DFT results

With DFT-LDA, we obtain for a (101)-oriented surface of tetragonal ClLi [P4$_{2}$/mnm] (10.1 Å film) an IP of 7.6 eV. With DFT-LDA, we obtain for a (100)-oriented surface of tetragonal AlBaGaTe$_{4}$ [P4/nbm] (8.4 Å film) an IP of 5.5 eV. With DFT-LDA, we obtain for a (010)-oriented surface of monoclinic Cs$_{2}$SbTl [P2$_{1}$/m] (7.1 Å film) an IP of 2.5 eV. With hybrid DFT (HSE06), we obtain for a (110)-oriented surface of triclinic CuGd$_{3}$O$_{6}$ [P$\bar{1}$] (5.9 Å film) an IP of 6.4 eV. With GAM, we obtain for a (100)-oriented surface of orthorhombic ordered InP$_{0.5}$As$_{0.5}$ [Pca2$_{1}$] (3.6 Å film) an IP of 5.3 eV. With HSE03, we obtain for a 2D form of S$_{4}$Se$_{2}$Sn$_{3}$ an IP of 7.0 eV. With N12-SX, we obtain for a (11$\bar{2}$0)-oriented surface of hexagonal CsRbSe$_{4}$Y$_{2}$ [P$\bar{6}$m2] (6.3 Å film) an IP of 4.3 eV. With DFT (PBEsol), we obtain for a (11$\bar{2}$0)-oriented surface of trigonal ordered Mg$_{0.5}$Zn$_{0.5}$S [P3m1] (7.8 Å film) an IP of 6.3 eV. Calculations on a neutral tin antisite on the platinum site (SnPt) (site 1 of 2) in a sheet of Pt$_{3}$S$_{8}$Sn (36-atom cell) with DFT (PBEsol) yield an IP of 6.2 eV. With rSCAN, we obtain for a (10$\bar{1}$1)-oriented surface of trigonal As$_{2}$Mg$_{2}$Sr [P$\bar{3}$m1] (16.9 Å film) an IP of 4.0 eV. With DFT (r2SCAN), we obtain for the (010) surface of Pb4O2SBr2 [C2/m] (4.1 Å film) an IP of 5.3 eV. Calculations on a (010)-oriented surface of orthorhombic ordered In$_{0.5}$Ga$_{0.5}$As [Pmc2$_{1}$] (7.2 Å film) with MGGAC yield an IP of 5.5 eV.